DFT results

PET-OMAD-S (machine-learned potential) predicts that the (001) surface of rock-salt LaSe (space group Fm-3m) (15.3 Å film) has a surface energy σ of 0.46 J/m2.
DFT (PBEsol) gives the (11-20) surface of Ni2AuInBi (space group P3m1, #156) (slab thickness = 8.7 Å) a surface energy σ of 1.05 J/m2.
DFT (PBEsol) predicts that the (001) surface of Pb3S2Se (space group Immm, #71) (slab thickness = 12.7 Å) has a surface energy σ of 0.42 J/m2.
DFT (LDA) predicts that the (010) surface of pyrite PdSe2 (slab thickness = 6.3 Å) has a surface energy σ of 0.42 J/m2.
DFT (PBE) predicts that the (100) surface of Ta5VC6 (space group C2/m, #12) (slab thickness = 6.6 Å) (remark: doubtful: it includes the strain energy of another functional's geometry) has a surface energy σ of 1.42 J/m2.
DFT (PBEsol) gives the (0001) surface of hcp Ru (space group P63/mmc) (8.5 Å film) a surface energy σ of 3.06 J/m2.
DFT (r2SCAN) gives the (010) surface of orthorhombic NiGe (space group Pnma, #62) (slab thickness = 7.0 Å) (remark: doubtful: it includes the strain energy of another functional's geometry) a surface energy σ of 1.59 J/m2.
DFT (PBEsol) gives the (010) surface of PtPdSi2 (space group Pmc21, #26) (slab thickness = 12.2 Å) (remark: doubtful: it includes the strain energy of another functional's geometry) a surface energy σ of 2.22 J/m2.
PET-OMat-S (machine-learned potential) predicts that the (110) surface of B2 CoAl (space group Pm-3m, #221) (slab thickness = 10.1 Å) has a surface energy σ of 2.09 J/m2.
DFT (PBEsol) gives the (010) surface of HfTaNbC3 (space group Imm2, #44) (slab thickness = 4.5 Å) a surface energy σ of 2.02 J/m2.
DFT (LDA) predicts that the (11-20) surface of MgCdTe2 (space group R3m) (4.6 Å film) (remark: doubtful: it includes the strain energy of another functional's geometry) has a surface energy σ of 0.39 J/m2.
SevenNet-l3i5 (machine-learned potential) gives the (001) surface of InGaBi2 (space group P42/nmc) (14.8 Å film) a surface energy σ of 0.12 J/m2.
WC gives the (110) surface of rock-salt AlN (slab thickness = 12.9 Å) (remark: doubtful: it includes the strain energy of another functional's geometry) a surface energy σ of 3.34 J/m2.
vdW-DF predicts that the (100) surface of HfZrSi2 (space group P21/m) (15.9 Å film) (remark: doubtful: it includes the strain energy of another functional's geometry) has a surface energy σ of 1.69 J/m2.
PET-OMat-S (machine-learned potential) gives the (10-10) surface of 1T-NiTe2 (space group P-3m1, #164) (slab thickness = 6.6 Å) a surface energy σ of 0.34 J/m2.
DFT (LDA) gives the (001) surface of EuS (space group Fm-3m, #225) (slab thickness = 11.4 Å) (remark: doubtful: it includes the strain energy of another functional's geometry) a surface energy σ of 0.70 J/m2.
DFT (PBEsol) predicts that the (11-20) surface of B2AlAsSb2 (space group P3m1, #156) (slab thickness = 3.8 Å) has a surface energy σ of 0.81 J/m2.
DFT (PBE) predicts that the (010) surface of Li2TaNbO6 (space group Amm2, #38) (slab thickness = 10.0 Å) has a surface energy σ of 0.18 J/m2.
vdW-DF-C09 predicts that the (100) surface of GeSiO4 (space group P-421m, #113) (slab thickness = 6.5 Å) (remark: doubtful: it includes the strain energy of another functional's geometry) has a surface energy σ of 1.50 J/m2.
DFT (LDA) predicts that the (001) surface of Ni3Sn2Sb2 (space group C2/m) (10.1 Å film) has a surface energy σ of 0.92 J/m2.
DFT (PBE) predicts that the (001) surface of Ru2GeSi (space group P21, #4) (slab thickness = 9.5 Å) (remark: doubtful: it includes the strain energy of another functional's geometry) has a surface energy σ of 2.06 J/m2.
SCAN predicts that the (100) surface of low cristobalite (SiO2) (slab thickness = 10.0 Å) (remark: doubtful: it includes the strain energy of another functional's geometry) has a surface energy σ of 2.26 J/m2. Experiment gives SiO2 (amorphous) a mean surface energy of 0.26 J/m² (296 K, total surface energy (enthalpy), heat of solution).
DFT (r2SCAN) predicts that the (010) surface of GaAl3As4 (space group Cm, #8) (slab thickness = 8.0 Å) (remark: doubtful: it includes the strain energy of another functional's geometry) has a surface energy σ of 0.74 J/m2.
DFT (PBEsol) gives the (100) surface of orthorhombic Ag3Sn (slab thickness = 7.1 Å) a surface energy σ of 0.79 J/m2.